First-principles data

[rVV10] tetragonal CIN [No. 129]: E_f = 0.33 eV per atom; vs lab value: CIN (R3m): formation enthalpy 166.1 kJ/mol (298.15 K)
[SevenNet-l3i5 (machine-learned potential)] rhombohedral Hg2Mg3Se5 [No. 160]: E_f = -0.82 eV per atom
[WC] PdIn2Br4Cl2 [I4/mmm] (remark: doubtful: it includes the strain energy of another functional's geometry): E_f = -0.59 eV per atom
[PET-OMat-S (machine-learned potential)] orthorhombic Mn2U [No. 63] (remark: doubtful: it relaxed to a cell whose proportions differ from the given one's by over 8%): E_f = -0.10 eV per atom